Calculated properties

transition-state theory with Eckart tunneling on ωB97M-V//ωB97X-D3(BJ) predicts that the homogeneous gas reaction Ta(CH3)3Cl2 + OH → Ta(CH2)(CH3)2Cl2 + H2O (abstraction route) (remark: not checked against measurements; overstated, as the saddle lies below the reactants; the pair may be trapped as a complex) has a log₁₀[k_∞(100 °C)/(cm³ molec⁻¹ s⁻¹)] of -9.6, a log₁₀[k_∞(200 °C)/(cm³ molec⁻¹ s⁻¹)] of -10.1, a log₁₀[k_∞(300 °C)/(cm³ molec⁻¹ s⁻¹)] of -10.5 and a log₁₀[k_∞(400 °C)/(cm³ molec⁻¹ s⁻¹)] of -10.7.

HSE06 on r2SCAN geometries predicts that an In atom (bonded to 6 O; 3.75 Å from the defect) at interstitial H (charge +1; as a hydroxyl; nearest metals Ga at 2.5 Å, In at 2.6 Å, In at 2.8 Å, In at 3.1 Å and In at 3.3 Å) in non-crystalline In–Ga–Zn oxide with [In]:[Ga]:[Zn] = 3:2:1 (remark: such values missed their lab check, which had only other elements; a learned potential made the glass) has a nuclear quadrupole interaction constant C_Q(¹¹⁵In) of -258 MHz.